Calculated properties

| Formula | Symmetry | Case | Functional | Remark | Result |
|---|---|---|---|---|---|
| 6-layer stack of BN in Ab Ca Ab Bc Ca Ab stacking | - | stacking order: bottom → top, anions: uppercase | r²SCAN+rVV10 | not checked against measurements | atom-averaged electrostatic potential of layer 5 minus that of layer 4 (counting from the bottom) 122.3 mV; interlayer electron transfer from layer 4 up to layer 5 -3.21 ×10¹² cm⁻²; atom-averaged electrostatic potential of layer 6 minus that of layer 5 (counting from the bottom) 93.9 mV; interlayer electron transfer from layer 5 up to layer 6 -2.95 ×10¹² cm⁻² |
| rock salt-type GaN:Ca,Ge (25% Ca, 25% Ge, relative to all cations) | - | relaxed lattice parameters and positions (zero stress), one Ga24Ca12Ge12N48 SQS, no configurational averaging | HSE06 on r²SCAN+rVV10 geometries | the same calculation in r2SCAN+rVV10 missed its lab check | total energy relative to the wurtzite structure 496.0 meV per formula unit |
| amorphous InGaZnO_x (In/Ga/Zn molar ratio 2/1/3) | - | Ga atom (neighbours O at 1.80, 1.87 and 1.88 Å; H at 1.61 Å; nearest metal Zn at 2.88 Å; 1.61 Å from the defect) at interstitial H (charge -1; as H on metal; nearest metals Ga at 1.6 Å, In at 2.1 Å, In at 2.9 Å, Zn at 3.4 Å and Ga at 3.7 Å) | LAK ΔSCF on r²SCAN geometries | not checked against measurements; a learned potential made the glass; usually not the lowest form at this charge; includes a lasting rearrangement of the glass; without the cell's charged background, about 0.2 eV higher per unit of positive charge | Ga 2p BE shift vs. mean Ga BE of the defect-free film 0.25 eV |
| OH-modified Si(111) with one Si–OH bond at every surface Si atom | - | band of the O-H stretch of OH bonded to Si (3 modes per cell) at the reacting site after the step O-H* + SiMe3(NMe2) → O-SiMe3* + HNMe2, slab model with a cell area of 1.2 nm² | r²SCAN+rVV10 | not checked against measurements; an idealized termination; the product may have lower forms | infrared intensity I⊥ (per cell, field perpendicular to the surface plane) 63 km/mol |
| ZrSiO4 | I41/amd | diffusion of the F(O)-V(O) complex, path: the lowest for long-range travel, charge +1 | DD-r²SCAN | not checked against measurements | Em 4.44 eV |
| aqueous cleavage of the Si-O bond of Si(OSiH3)2(O⁻)-OSiH3 (a cluster model of SiO2 in an alkali) by HF | - | 3 additional explicit water molecules, 1 M etchant, associative mechanism | r²SCAN-D4/SMD//B3LYP-D4 | this method missed its lab check; the change with temperature is unreliable | log10(k_Eyring/s⁻¹) per bond at 80 °C with 1 mol/L etchant 5.5 |
| F diffusion along the coherent interface of Ir(111) with Ru(0001) | - | CSL-type match of 1:1 surface cells, in-plane rotation 0°, Ru strain 0.5% and 0.5% | DFT-PBEsol | the same calculation in r2SCAN missed its lab check; an idealized interface | vacancy-mediated migration barrier of substitutional F on Ir sites along [-101], as an F–vacancy pair 2.49 eV; vacancy-mediated migration barrier of substitutional F on Ir sites along [1-21], as an F–vacancy pair 2.49 eV; Em(F_i) along [-101] 1.01 eV; Em(F_i) along [1-21] 1.01 eV |
| C-type Y2O3 | - | vacancy-zirconium pair (V(O)–Zr(Y)), lowest formation energy configuration for each q | HSEsol | the supercell may bias an open shell's anisotropy; not checked against measurements | (dE_f/dε_∥)_min over orientations, (001) biaxial strain, tension positive, q = 0 22 meV/%; upper bound over defect orientations of the formation energy change per unit tensile biaxial strain in the (001) plane, defect charge 0 35 meV/%; strain derivative of the defect formation energy for uniaxial stress along [110] (tensile strain positive), charge state 0, minimum over defect orientations -8 meV/%; strain derivative of the defect formation energy for uniaxial stress along [110] (tensile strain positive), charge state 0, maximum over defect orientations 37 meV/% |
| gaseous Ti(NMe2)3(O2CH) | - | name: tris(dimethylamido)(formato)titanium | ωB97X-D3(BJ) | - | q_Hirshfeld(Ti) 0.50 e; q_min (Hirshfeld, one NMe2 ligand) -0.10 e; highest charge on one dimethylamino ligand from Hirshfeld population analysis -0.04 e; total Hirshfeld charge on the formato ligand -0.27 e |
| distorted, bare (100) slab of cubic TaN | - | N atom (bonded to 2 C and Si) of intact adsorbed SiH(NMe2)3, adsorbed at a surface density of 0.65 × 10¹⁴ per cm² | r²SCAN ΔSCF on r²SCAN+rVV10 geometries | not checked against measurements; the thin slab distorts; the surface is metastable, as it has a lower form; the slab is probably too thin, so it may be 0.4 eV off | initial-state part of the N 1s shift (relative to N bonded to 2 C and Si in gaseous SiH(NMe2)3, after adding the adsorbate-free surface's work function) 0.58 eV |
| diffusion of the pair of substitutional Cu and a vacancy on Al sites along the Σ3 (112)[1-10] symmetric tilt grain boundary in CsCl-type IrAl | - | - | DFT-PBEsol | not checked against measurements | defect segregation energy with respect to bulk IrAl (negative = bound) 0.49 eV |
| Ru(CH3)Cp(CO)2 adsorbed on Ru(0001) precovered with 7.5 NH per nm² | - | periodic surface cell of 1.59 square nanometres | optB88-vdW//rev-vdW-DF2 | the same calculation in rev-vdW-DF2 missed its lab check on clean surfaces; it may split as it lands; the layer has a lower arrangement that the search missed | change in E_ads with respect to the pristine surface (positive = less strongly bound) 0.62 eV |
| monoclinic HfO2 | - | tin-niobium pair (Sn(Hf)–Nb(Hf)), charge -2, spin 1/2, about C1 symmetry, nucleus: Sn with 3 O at 2.15 to 2.25 Å, part of the defect, 3.22 Å from the atom with the most spin | r²SCAN on HSE06 geometries | - | ∫(ρ↑ − ρ↓) dV over the atom's Voronoi cell -0.006 electrons |
| elementary step *H2O2 → *OOH + *H on Ir(111) in the presence of 1.9 adsorbed MeCp per nm² | - | periodic surface cell of 1.61 square nanometres | r²SCAN+rVV10//rev-vdW-DF2 | the same calculation in rev-vdW-DF2 missed its lab check on clean surfaces' barriers | barrier height from the adsorbed reactant to the transition state 0.45 eV |
| the reactant complex of the gas-phase ligand exchange HfH2I2 + AlH3 → HfH3I + AlH2I | - | singlet | PBE0-D3(BJ)//ωB97X-D3(BJ) | not checked against measurements | ΔH_298 with respect to the isolated reactants -190.4 kJ/mol |
| In-doped polar orthorhombic HfO2 (Pca2₁) with In on 6.25% of cation sites and charge-compensating vacancies on 1.56% of O sites | - | (111) film, equibiaxial strain 0%, one SQS realization (Hf30In2O63), lowest unconstrained path found for polarization switching in 32 f.u. | DFT-r2SCAN | not checked against measurements | energy barrier to polarisation reversal, ΔEb 55.5 meV per formula unit |
| BH2I* on Mo(111) | - | - | detailed balance with unit sticking on rev-vdW-DF2 | this method missed its lab check on binding energies; some starts fell apart, so it may be short-lived | log10 k_des(200 °C) in s⁻¹ 9.1; log10 k_des(300 °C) in s⁻¹ 10.1; log10 k_des(400 °C) in s⁻¹ 10.8 |
| (101)-oriented alpha-cristobalite SiO2 with a silanol number of 4.9 OH/nm2 (all single silanols) | - | reaction O-H* + GeCl4 + NH3 → O-GeCl3* + NH3·HCl (first ligand exchange), computational cell spanning 1.63 nm^2 | HSE06-D3(BJ)//r²SCAN+rVV10 | not checked against measurements | E_coads of both molecules prior to reaction, negative for binding -1.29 eV; energy of the adsorbed products relative to the separated reactants, prior to desorption -1.78 eV |
| the gas-phase dissociation ScCl2(OtBu)⁺ → ScCl2 + OtBu⁺ (rearranged) | - | - | ωB97M-V//ωB97X-D3(BJ) | not checked against measurements; unsure, as CCSD(T) disagrees | dissociation energy D_0 1.37 eV |
| SiH3SiH2 on Cl-precovered (5.7 nm⁻²) Ni-terminated δ-Ni2Si(100), b<a<c | - | periodic surface cell of 1.05 square nanometres | rev-vdW-DF2 | this method missed its lab check on clean surfaces; the layer rearranges into a higher form than its reference, and a lower one may exist; an adsorbate has partly split | formation energy ΔEf with respect to gaseous SiH4 and H2 -1.66 eV |
| amorphous InGaZnO_x (In/Ga/Zn molar ratio 2/3/1) | - | H atom (of a hydroxyl; nearest O at 1.029 and 1.49 Å; its O has Ga at 1.84 Å (which has 4 O), In at 2.13 Å (6 O)) at interstitial H (charge -1; as a hydroxyl; nearest metals Ga at 2.1 Å, Ga at 2.3 Å, In at 2.4 Å, Zn at 2.7 Å and Zn at 3.2 Å) | LAK on r²SCAN geometries | such values missed their lab check, which had only other elements; a learned potential made the glass; the structure isn't a minimum in HSE06; metals trap two of the electrons, and in HSE06 such forms are almost never as stable as charge +1 | NQCC C_Q for ²H 0.126 MHz; ηQ 0.32 |
| gaseous IrCl3(NH2) | - | name: amidotrichloroiridium | G0W0@ωB97X-D3(BJ)//ωB97X-D3(BJ) | not checked against measurements | binding energy of occupied level 7, counted from the highest, with levels of like energy grouped 12.2 eV; binding energy of occupied level 8, counted from the highest, with levels of like energy grouped 12.2 eV; binding energy of occupied level 9, counted from the highest, with levels of like energy grouped 12.6 eV; binding energy of occupied level 10, counted from the highest, with levels of like energy grouped 12.6 eV; binding energy of occupied level 11, counted from the highest, with levels of like energy grouped 12.9 eV; binding energy of occupied level 12, counted from the highest, with levels of like energy grouped 12.9 eV |
| MFM capacitor at V = 0 (film: Pca21 Hf0.5Zr0.5O2 (001), both electrodes: TiN (111) with Ti termination) | - | cation-ordered alloy, 8 cation planes thick, rocksalt TiN coherently strained to the film, sharp interfaces, no domain walls, P with respect to cubic fluorite, nitrogen excess of 1/2 per outermost cation at the upper interface, P toward that interface | TASK on r²SCAN+rVV10 geometries | not checked against measurements; a band edge is near the Fermi level in r2SCAN+rVV10, so carriers may spill into the film; electrons in the film probably pin an interface's barrier; the reference film became distorted at an interface | shift in the top-electrode electron injection barrier, referenced to the stoichiometric interface -0.29 eV |
| an O vacancy with added H near the interface of amorphous Hf0.5Zr0.5O2 on amorphous SiO2 | - | 0.3 Å into the amorphous Hf0.5Zr0.5O2 from interface 1 | DFT-HSE06 | one site in one model; a lower structure may be missing; the passivant doesn't stay bonded at the defect; includes a wider rearrangement of the stack; not checked against measurements | binding energy of H relative to interstitial H at 4.0 Å into the amorphous SiO2, positive for bound, EF at the a-Hf0.5Zr0.5O2 VBM 0.63 eV |